Computed values

gaseous Ru(C2H4)(CO)⁺ (doublet, cation of: carbonyl(ethylene)ruthenium) was studied in ωB97M-V//ωB97X-D3(BJ), where its electronic energy of the S = 3/2 state relative to the S = 1/2 state equals 0.25 eV. Within transition-state theory on r²SCAN+rVV10, RuO4 adsorbed on a full inhibitor layer of trimethylamine (bound by NMe3 → C3H8N* + ½ H2; 3.2 per nm²) on clean (0001) surface of ruthenium (cell footprint 1.57 nm²) (remark: not checked against measurements; with estimated vibrations) is found to have an Arrhenius activation energy for molecular desorption (250 °C) of 4.31 eV, a log10 of the desorption prefactor of the molecularly adsorbed species in s⁻¹ at 250 °C of 17.7, a log10 of the molecular desorption rate constant in s⁻¹ at 150 °C of -33.6, a log10 of the molecular desorption rate constant in s⁻¹ at 250 °C of -23.8 and a log10 of the molecular desorption rate constant in s⁻¹ at 350 °C of -17.1. Within PBEsol on rescaled r²SCAN geometries, a free-standing 0.73 nm thick (111) film of Mo in Im-3m (8 atomic layers, with 5.8 N atoms/nm² adsorbed in an ordered layer on the top face) (remark: not checked against measurements) is found to have an E_ads per N atom (vs. ½ N2, negative = exothermic, ZPE excluded) of -1.90 eV. Cleavage through a sheet of Sn on Cu sites in the (111) plane of Cu in Fm-3m (4.52 Sn per nm² or 1 per 4 primitive cells of the plane, neutral cell, cut between atomic planes 2.06 Å apart) was studied in r²SCAN+rVV10 on r²SCAN geometries (remark: not checked against measurements), where its relaxed work of separation W_sep (both surfaces combined) equals 2.55 J m⁻². Within r2SCAN meta-GGA, a nearest-neighbor O_P–O_P pair in InP (most stable configuration of each charge state) is found to have a lowest eigenvalue of the elastic dipole tensor in charge state +2, with the Fermi level at the VBM (positive for lattice expansion) of -13.7 eV, an intermediate principal value of the elastic dipole tensor (positive = expansive) for charge state +2, Fermi level at the VBM of -9.9 eV and a largest principal value of the elastic dipole tensor in charge state +2 with the Fermi level at the VBM (positive for lattice expansion) of -3.9 eV. An H atom (neighbours Zn at 1.71 Å (which has 3 O), In at 1.80 Å (5 O); nearest O at 2.66 and 2.69 Å) at interstitial H (charge -1; as H on metal; nearest metals Zn at 1.7 Å, In at 1.8 Å, Zn at 2.9 Å, Ga at 3.2 Å and In at 3.4 Å) in InGaZnO4 (amorphous, quench rate = 270 K/ps) was studied in LAK on r²SCAN geometries (remark: such values missed their lab check, which had only other elements; a learned potential made the glass; usually not the lowest form at this charge; includes a lasting rearrangement of the glass), where its ²H QCC (C_Q) equals 0.091 MHz and its electric-field-gradient (EFG) asymmetry η equals 0.01. Ta(NMe2)5 adsorbed on bare monoclinic HfO2(-111) (molecularly adsorbed at 0.76 per nm²) was studied in rev-vdW-DF2//r²SCAN+rVV10 (remark: not checked against measurements; partly dissociated, with a bond stretched by over 18%), where its E_ads (negative for stable adsorption) equals -1.94 eV. Within CCSD(T)//PBE0-D3(BJ), the gas-phase reaction CH2I2 → CHI2 + H is found to have a bond dissociation enthalpy at 298 K of 403.8 kJ/mol.